Calculated properties

LaIr2Ge2 (#129) / r²SCAN / density: 11.87 g/cm³ / energy above competing phases: -62 meV/atom / cohesive energy: 6.05 eV/atom / states at Fermi level: 0.52 per eV per atom
BaSrDy4O8 (#26) / r²SCAN / density: 7.89 g/cm³ / energy above competing phases: 4 meV/atom